Simulation summary

Task: estimate the ωB97M-V//ωB97X-D3(BJ) result for the dissociative attachment process e + IrHF$_{3}$ → H + IrF$_{3}$⁻ in the gas phase (remark: not checked against measurements; a ground state's spin is unsure).
Answer: thermochemical threshold energy at 0 K -0.49 eV

Task: estimate the r²SCAN result for a Zn atom (bonded to 4 O; 3.89 Å from the defect) at an O vacancy holding two H (charge +2; as one H on metal and a hydroxyl; the missing O was bonded to 1 Ga and 3 Zn; nearest metals Ga at 1.7 Å, Zn at 2.0 Å, Zn at 2.1 Å, Zn at 2.4 Å and Ga at 3.3 Å) in amorphous multicomponent oxide with In, Ga and Zn cations in a mole ratio of 1:3:6 (remark: such values missed their lab check; a learned potential made the glass; includes a lasting rearrangement of the glass; the sign means little, as η is near 1).
Answer: quadrupole coupling C_Q of ⁶⁷Zn -19.3 MHz and field-gradient asymmetry η 0.96

Q: What does r²SCAN give for an O atom (bonded to 4 In; 3.55 Å from the defect) at an O vacancy holding one H (charge -1; as H on metal; the missing O was bonded to 3 In; nearest metals Ga at 1.6 Å, In at 2.1 Å, In at 2.1 Å, In at 2.2 Å and In at 3.9 Å) in amorphous multicomponent oxide with In, Ga and Zn cations in a mole ratio of 10:1:1 (remark: not checked against measurements; a learned potential made the glass; it may ionize in a larger cell; metals trap two of the electrons, and in HSE06 such forms are almost never as stable as charge +1; without the cell's charged background, about 0.2 eV higher per unit of positive charge; with the core hole its sign may differ)?
A: The initial-state O 1s binding-energy shift (relative to its element's mean in the defect-free film) is 0.20 eV and the initial-state O 1s binding-energy shift (relative to the same atom without the defect) is 0.03 eV.

Task: estimate the ωB97M-V//ωB97X-D3(BJ) result for the gas-phase dissociation Mo(NtBu)F2 → MoF2 + NtBu (remark: not checked against measurements).
Answer: bond dissociation energy at 0 K 4.78 eV

Q: What does LAK on r²SCAN geometries give for an In atom (bonded to 5 O; to 6 O without the defect; 2.27 Å from the defect) at an O vacancy (charge +2; the missing O was bonded to 3 In; nearest metals In at 2.3 Å, In at 2.6 Å, In at 2.7 Å, Ga at 2.8 Å and Ga at 3.1 Å) in a-InGaZnO$_{4}$ (cooling rate 3 K/ps) (remark: such values missed their lab check, which had only other elements; a learned potential made the glass; the sign means little, as η is near 1)?
A: The quadrupole coupling C_Q of ¹¹⁵In is -226 MHz.

Q: What does PBE0-D3(BJ) give for the gas-phase reaction ZrCl4(py) → ZrCl4 + pyridine (py: pyridine) (remark: not checked against measurements)?
A: The bond dissociation enthalpy at 298 K is 91.5 kJ/mol and the reaction entropy at 298 K and 1 bar is 152 J/(mol K).

Q: What does GGA-PBEsol give for Ni GB diffusion in bcc W (along the Σ3(111)[1$\bar{1}$0] STGB) (remark: the same calculation in r2SCAN missed its lab check)?
A: The energy of the substitutional Ni above the most stable state of Ni there is 0.18 eV and the energy of the Ni interstitial or interstitialcy above the most stable state of Ni there is 0.00 eV.

Task: estimate the GGA-PBEsol result for anatase TiO$_{2}$ co-doped with 1 In and 1 P on Ti sites per 8 formula units (lowest-energy config. found, zero-stress cell, s.g. Cm, ideal-anatase axes a ≤ b, monodomain, const. strain, 0 K) (remark: the same calculation in r2SCAN+rVV10 missed its lab check; the cell is polar, so this may be a frozen ferroelectric's response).
Answer: permittivity between fields of ±1 MV/cm (along a) 45.3, polarization induced by 1 MV/cm (along a) 3.93 μC/cm² and energy density stored at 1 MV/cm (along a) 1.94 J/cm³

Task: estimate the rev-vdW-DF2 result for Si$_{4}$Ti$_{5}$ (P4$_{1}$2$_{1}$2).
Answer: shortest Si-Si distance 2.434 Å, shortest Si-Ti distance 2.461 Å and shortest Ti-Ti distance 2.830 Å

Q: What does LC-ωPBE-D3(BJ)/SMD//B3LYP-D4 give for the aqueous-phase attack of the H$_{2}$F$_{3}$⁻ ion that cleaves the Si–N bond of Si(NH$_{2}$)$_{3}$-NHSiH$_{3}$ (a cluster representing silicon nitride) (explicit solvation by 3 further H2O, 1 mol dm⁻³ etchant, by an associative mechanism) (remark: this method missed its lab check; the change with temperature is unreliable; probably overstates the barrier, as another protonated group would leave first; ωB97M-V's Si-N barriers are far below those from measured etch rates)?
A: The log10 of the Eyring rate per bond in s⁻¹ (80 °C, 1 mol/L of etchant) is 7.1.

Q: What does transition-state theory on rev-vdW-DF2//r²SCAN+rVV10 give for pentakis(dimethylamido)tantalum adsorbed on clean (100)-oriented TiN surface (1.16 nm² surface unit cell) (remark: not checked against measurements; crowded by its periodic images)?
A: The Arrhenius activation energy of molecular desorption (250 °C) is 1.34 eV, the log10 of the rate constant of molecular desorption in s⁻¹ (150 °C) is 7.8, the log10 of the rate constant of molecular desorption in s⁻¹ (250 °C) is 10.8 and the log10 of the rate constant of molecular desorption in s⁻¹ (350 °C) is 12.9.

Task: estimate the PBEsol ΔSCF on r²SCAN+rVV10 geometries result for a Cl atom (bonded to Hf; one of 4 alike) of intact adsorbed HfCl4 on AlN(10-10), with one OH on each top Al and one H on each top N (coverage 1.08 per nm²) (remark: its lab check passed, but had no case like this; the surface is metastable, as it has a lower form).
Answer: core-level Cl 2p3/2 binding energy (from the vacuum level of the adsorbate-free surface, calibrated to one measured line) 203.19 eV

Task: estimate the r²SCAN+rVV10 result for boron incorporated on the selenium sublattice (B$_\text{Se}$) in 2H-molybdenum diselenide (P6$_{3}$/mmc).
Answer: Bader charge of the B atom (defect charge 0) -0.38 e and Bader charge of the B atom (defect charge -1) -0.40 e

Q: What does HSE06-D3(BJ)//r²SCAN+rVV10 give for the reaction Zr(NMe2)2* + 2 F* → ZrF2(NMe2)2(g) at the added Zr atom (originally bonded to 6 F) on (100) surface of β-ZrF$_{4}$ with one ZrF$_{4}$ unit added (surface unit cell of 1.54 nm²) (remark: not checked against measurements; a state may be metastable)?
A: The desorption energy of the etch product is 2.18 eV.

Task: estimate the r²SCAN+rVV10 result for epitaxial Mo strained to the in-plane lattice of V(100) (2 ML thick) (remark: the slab's magnetism may be an artefact).
Answer: work function 4.00 eV, shortest distance from the first layer to substrate V 2.62 Å, Bader charge per atom of the first layer -0.32 e, magnitude of the top layer's Hirshfeld spin moment per atom 0.02 μB and top layer's d-band centre relative to the Fermi level 0.05 eV

Q: What does RPBE//rev-vdW-DF2 give for cyclo[C(CHC)CCHCHCH]* → cyclo[C(CHC)CCCHCH]* + H* on Rh(211)?
A: The activation barrier from the adsorbed reactant is 0.73 eV.